Calculated properties

| compound | case | functional | remark | total binding energy of the two coadsorbed reactants relative to the free molecules and surface (negative if bound) [eV] |
|---|---|---|---|---|
| amorphous SiO2 with 4.1 Si-CH3 per nm² | etch step (*O)3Si(CH3) + HF(g) + NH3(g) → (*O)2SiF(CH3) + *OH + NH3(g) (HF breaking the Si-O back bond, with NH3 as the proton's relay), at the Si that starts bonded to O at 1.62, O at 1.64, O at 1.67 and C at 1.85 Å, whose 1.62 Å bond breaks, 1.45 nm² cell | HSE06-D3(BJ)//r2SCAN+rVV10 with a CCSD(T) cluster correction | not checked against measurements; one patch of a glass that a learned potential made; one site of one small amorphous model | -0.95 |